When an unsupported (111) nanosheet comprising 8 cationic layers of m-HfO2 (P21/c) (uncovered surfaces) is calculated with r2SCAN+rVV10 (remark: not checked against measurements; the k-mesh can miss a band edge), the two-surface average ionization energy (IE) is 7.18 eV, the electron affinity referenced to the mean vacuum level of the two surfaces is 2.77 eV and the theoretical energy gap (counting any surface states) is 4.42 eV.
When oxygen vacancy near the a-Al2O3/a-InGaZn4O7 interface (a-InGaZn4O7 side of interface 2, d = 0.2 Å) is calculated with TASK (remark: one site in one model; shallow levels aren't counted; a lower structure may be missing), the preferred charge state for a Fermi level at the valence band top of amorphous InGaZn4O7 is 2 e and the charge state of lowest formation energy at the conduction band minimum of amorphous InGaZn4O7 is 0.00 e.
When MoO2Cl2 adsorbed on Ge(100)-(2×1), with one Cl on each dimer atom (coverage 0.78 per nm², intact) is calculated with rev-vdW-DF2//r2SCAN+rVV10 (remark: not checked against measurements), the adsorption energy E_ads (negative = exothermic) is -0.31 eV.
When InAs (F-43m) with Ge on 6.25% of the In sites (1.1×10²¹ cm⁻³) (periodic array of neutral dopants, at the undoped r2SCAN+rVV10 lattice, no spin-orbit coupling) is calculated with TASK on r2SCAN geometries (remark: not checked against measurements), the EV(doped) − EV(undoped) with the host cores aligned is -0.068 eV, the Bloch spectral weight of the VB edge is 98 %, the VBM weight on Ge is 0.7 %, the change in CBM energy due to doping, with the host atom cores as reference is -0.336 eV, the fraction of spectral weight preserved at the conduction band edge is 89 % and the CBM weight on Ge is 7.5 %.